Computed values

hydroxylated (-111) surface of monoclinic HfO2 with 2.3 terminal and 2.3 bridging OH groups per nm², C atom (in C5O5W; bonded to O and W; C-O 1.14 Å, C-W 2.07 Å; one of 4 alike) of the adsorbed product of the step W(CO)6 → W(CO)5* + CO, adsorbate coverage of 0.76 per nm² by r2SCAN ΔSCF on r2SCAN+rVV10 geometries (remark: its lab check passed, but had no case like this; the product may have lower forms) → core-level C 1s binding energy (from the vacuum level of the adsorbate-free surface, calibrated to one measured line) 292.11 eV
cubic Ir (Fm-3m), cleavage along a (111) plane decorated with He interstitials, 3.91 He atoms/nm² (1 per 4 primitive surface cells), charge-neutral supercell, cleaved between atomic layers 2.22 Å apart, He on the relaxed cleavage surface by r2SCAN meta-GGA → Bader charge of He 0.00 e, shortest He-Ir distance 3.861 Å
intermediate of the gas-phase ligand exchange Sc(Me-amd)3 + AlH3 → ScH(Me-amd)2 + AlH2(Me-amd), singlet, with both the old and the new bonds; Me-amd: N,N'-dimethylacetamidinate by r2SCAN-D4//ωB97X-D3(BJ) (remark: not checked against measurements) → enthalpy at 298 K relative to the separated reactants -168.4 kJ/mol
O_i near the SiO2/4H-SiC(0001) and (000-1) interfaces (structure model 3), 0.7 Å into the amorphous SiO2 from interface 1, the Si face, (0001), of 4H-SiC against SiO2, bonded to 1 C + 1 Si at charge +2, bonded to 2 Si at charge -2 by HISS (remark: one site in one model; one charge is only metastable; a charge may be bound only by the small cell; the same calculation in HSE06 missed its lab check) → transition level above valence band of 4H-SiC (0/-1) 4.14 eV, transition level above valence band of 4H-SiC (-1/-2) 4.01 eV
gaseous ZrMe(OMe), name: methoxo(methyl)zirconium by binary-encounter-Bethe (BEB) theory on Hartree-Fock orbitals with an ωB97M-V threshold (remark: not checked against measurements; a ground state's spin is unsure) → electron-impact ionization rate coefficient (Maxwellian electrons, kT = 2 eV) 1.9e-15 m³/s, electron-impact ionization rate coefficient (Maxwellian electrons, kT = 3 eV) 8e-15 m³/s
indium gallium oxide (amorphous, 2 In per 1 Ga), O atom (neighbours Ga at 1.84 Å (which has 4 O), Ga at 1.89 Å (4 O), In at 2.18 Å (5 O); 3.05 Å from the defect) at an O vacancy holding one H (charge -1; as H on metal; the missing O was bonded to 1 In and 2 Ga; nearest metals In at 1.5 Å, Ga at 2.1 Å, Ga at 2.1 Å, In at 3.2 Å and Ga at 3.4 Å) by HSE06 on r2SCAN geometries (remark: such values missed their lab check; a learned potential made the glass; the structure isn't a minimum in HSE06; it may ionize in a larger cell; metals trap two of the electrons, and in HSE06 such forms are almost never as stable as charge +1) → quadrupole coupling C_Q of ¹⁷O 5.33 MHz, field-gradient asymmetry η 0.32
unpassivated θ-TaN(0001), Ta-terminated, ordered monolayer of the amine C8H19N (R-NH2 → RNH2*, R = octyl), grafting density 3.84 molecules/nm², 2 per simulation cell by rev-vdW-DF2 (remark: not checked against measurements) → work function of the uncoated surface 5.29 eV
the reaction Si2H6* → SiH3SiH2* + H* on Si-terminated NbSi2(10-12) precovered with 7.8 CH3O per nm², 1.53 nm² cell by harmonic transition-state theory on rev-vdW-DF2 (remark: this method missed its lab check on clean surfaces' barriers; the surface itself rearranges; an adsorbed state may be short-lived; it may split as it lands; the barrier may be far too high, as the top wasn't joined to the reactant; no saddle, as the path falls straight to the products) → log10 of the forward rate constant in s⁻¹ (200 °C) -2.1, log10 of the forward rate constant in s⁻¹ (300 °C) -0.1, log10 of the forward rate constant in s⁻¹ (400 °C) 1.3
orthorhombic Ni2Si (Pnma), phosphorus trapped by the nickel vacancy, P at V_Ni, lowest-energy of the inequivalent Ni sites, CN = 8 Ni, one Si shifted from its own sublattice to an Ni site, E_f of V_Ni included, μ_P from P2 gas, μ_Ni from pure Ni by RPBE on rescaled r2SCAN geometries (remark: not checked against measurements) → solution energy (without zero-point energy) 1.40 eV, solution energy (with zero-point energy from r2SCAN) 1.44 eV
indium zinc oxide (amorphous, 2 In per 1 Zn), O atom (neighbours Zn at 2.13 Å (which has 4 O), In at 2.16 Å (6 O), In at 2.16 Å (5 O), In at 2.24 Å (6 O); 1.73 Å from the defect) at an O vacancy (charge +2; the missing O was bonded to 3 In and 1 Zn; nearest metals Zn at 2.0 Å, In at 2.4 Å, In at 2.5 Å, In at 2.6 Å and In at 3.3 Å) by LAK with a full core hole on r2SCAN geometries (remark: such values missed their lab check; a learned potential made the glass) → shift of the onset of the O K-edge absorption (relative to the same atom without the defect) 0.13 eV, shift of the centroid of the O K-edge absorption (relative to the same atom without the defect) -0.55 eV
gallium zinc oxide (amorphous, 1 Ga per 5 Zn), O atom (of a hydroxyl; neighbours Zn at 1.94 Å (which has 4 O), Zn at 2.05 Å (4 O), Zn at 2.07 Å (4 O); H at 1.003 Å; 1.0 Å from the defect) at interstitial H (charge +1; as a hydroxyl; nearest metals Zn at 2.4 Å, Zn at 2.4 Å, Zn at 2.6 Å, Zn at 2.8 Å and Zn at 2.8 Å), spectrum broadened by 1 eV, photon energies calibrated using the experimental ZnO peak by r2SCAN with half a core hole (remark: not checked against measurements; a learned potential made the glass; includes a lasting rearrangement of the glass) → peak cross-section of the O K-edge absorption (the only peak) 1.59 Mb
uncovered (110) face of tantalum, B atom (in B2H4; bonded to 2 H and B, and to 3 Ta of the surface; one of 2 alike) of reacted B2H6 (split into 2 × BH2 (on Ta) and 2 × H (on Ta)), adsorbate coverage of 0.81 per nm² by PBEsol ΔSCF on r2SCAN+rVV10 geometries (remark: its lab check passed, but had no case like this; other products may be lower) → core-level B 1s binding energy (from the Fermi level, calibrated to one measured line) 188.11 eV
SiO2(101) (α-cristobalite) with 4.9 F nm⁻², ligand transfer F* + SiBr(CH3)3 → Br* + SiF(CH3)3, which hands Br to a top Si atom (originally bonded to 3 O and 1 F), simulation cell with a 1.63 nm² cross-section parallel to the surface by ωB97M-V//r2SCAN+rVV10 with a CCSD(T) cluster correction (remark: not checked against measurements) → adsorption energy before reaction (negative if bound) -0.45 eV, reaction energy (from the separated reactants to the separated products) 0.21 eV, reaction energy (from the separated reactants to the adsorbed products, before desorption) -0.14 eV, desorption energy of the gaseous product 0.35 eV
4H-SiC (P63mc), B on C's site next to P on Si's site, 4H polytype, charge +1, spin 1/2, on the quasi-cubic site of C and the quasi-cubic site of Si, about C1 symmetry, nucleus: C with 4 Si at 1.87 to 1.89 Å, 3.14 Å from the atom with the most spin by DD-PBE0 on HSE06 geometries → isotropic ¹³C hyperfine coupling a 1.90 MHz, axial ¹³C hyperfine coupling b (A∥ = a + 2b) 3.00 MHz, net spin on the atom (in its Voronoi cell) 0.025 electrons
the reaction Ti(CH3)Cp2* → Ti(CH3)(Cp)* + (Cp)* on Si/Ti-terminated Ti5Si3(0001) by rev-vdW-DF2 (remark: the program warned about an electronic state; an earlier saddle may be higher) → Ti-C distance in the transition state (breaking bond) 2.98 Å, magnitude of the transition state's imaginary frequency (rigid slab) 114 cm-1, net Bader charge on the adsorbate in the transition state -0.92 e, zero-point correction to the forward barrier 0.08 eV
MeOH adsorbed on Ge(100)-(2×1), with one SH and one H on each dimer, and every SH on the same side of the row, molecular adsorption, coverage 0.78 nm⁻² by r2SCAN+rVV10 (remark: not checked against measurements) → adsorption energy (negative if bound) -0.54 eV
Al-doped monoclinic Hf0.25Zr0.75O2 (P21/c) with Al on 12.5% of cation sites and charge-compensating vacancies on 3.12% of O sites, σ = 0, single SQS configuration, Zr21Hf7Al4O62 by r2SCAN+rVV10 → mean Bader charge of Al 2.59 e, mean Bader charge of Zr 2.67 e, mean Bader charge of Hf 2.71 e, mean Bader charge of O -1.38 e
gas-phase ion-pair formation e⁻ + ScCp2(SiH3) → ScCp2⁺ + SiH3⁻ + e⁻ by B2GP-PLYP-D3(BJ)//ωB97X-D3(BJ) (remark: not checked against measurements) → thermochemical threshold energy at 0 K 6.41 eV
HfZrO4 (Pc), Sb atom occupying a Hf lattice site, N↑ − N↓ equivalent to 1 μB at q = -4 and 0 μB at q = -5 by DD-r2SCAN (remark: one charge is never the lowest (negative U); the same atoms are lower as another defect; an unsure charge correction) → mass-weighted displacement ΔQ between the charge states (-4/-5) 5.19 amu^½ Å, largest displacement of an atom between the charge states (-4/-5) 0.53 Å
beta-Si3N4 (P63/m), B on Si's site next to Mg on Si's site, charge -2, spin 1/2, about Cs symmetry, nucleus: Mg with 4 N at 1.93 to 2.00 Å, part of the defect, 2.0 Å from the atom with the most spin by r2SCAN on HSE06 geometries (remark: the isotropic part lacks core polarization) → isotropic ²⁵Mg hyperfine coupling a 3.53 MHz, axial ²⁵Mg hyperfine coupling b (A∥ = a + 2b) -0.11 MHz
adsorbed layer of OH on Al-terminated Ni2Al3(10-11), 1.21 nm² of surface per periodic cell by r2SCAN+rVV10//rev-vdW-DF2 (remark: not checked against measurements) → mean formation energy per adsorbate (0.8 per nm², against H2O(g) and H2(g)) -1.95 eV, mean formation energy per adsorbate (4.1 per nm², against H2O(g) and H2(g)) -1.80 eV, mean formation energy per adsorbate (5.8 per nm², against H2O(g) and H2(g)) -1.78 eV, mean formation energy per adsorbate (9.9 per nm², against H2O(g) and H2(g)) -1.77 eV
amorphous In-Ga-Zn oxide (In:Ga:Zn = 1:4:1), Ga atom (bonded to 5 O; 3.86 Å from the defect) at an O vacancy holding one H (charge -1; as H on metal; the missing O was bonded to 1 In, 2 Ga and 1 Zn; nearest metals Zn at 2.1 Å, In at 2.2 Å, Ga at 2.2 Å, Ga at 2.8 Å and Zn at 3.1 Å) by LAK on r2SCAN geometries (remark: such values missed their lab check; a learned potential made the glass; it may ionize in a larger cell; metals trap two of the electrons, and in HSE06 such forms are almost never as stable as charge +1) → quadrupole coupling C_Q of ⁷¹Ga -21.5 MHz
orthorhombic PbZrO3 (Pbam), Ru atom occupying a Zr lattice site by HSE06 hybrid DFT → distance from the Ru atom to its nearest neighbour, O (charge +3) 1.74 Å, displacement of the Ru atom from the lattice site (charge +3) 0.12 Å, distance from the Ru atom to its nearest neighbour, O (charge +2) 1.79 Å, displacement of the Ru atom from the lattice site (charge +2) 0.10 Å, distance from the Ru atom to its nearest neighbour, O (charge +1) 1.91 Å, displacement of the Ru atom from the lattice site (charge +1) 0.07 Å
amorphous In-Ga-Zn oxide (In:Ga:Zn = 1:2:1), O atom (bonded to 2 Ga and 1 Zn; 2.78 Å from the defect) at an O vacancy holding one H (charge +1; as H on metal; the missing O was bonded to 1 In and 2 Ga; nearest metals Ga at 1.7 Å, In at 2.7 Å, Ga at 2.9 Å, Ga at 3.0 Å and Zn at 3.1 Å) by r2SCAN meta-GGA (remark: such values missed their lab check; a learned potential made the glass) → quadrupole coupling C_Q of ¹⁷O 4.04 MHz, field-gradient asymmetry η 0.33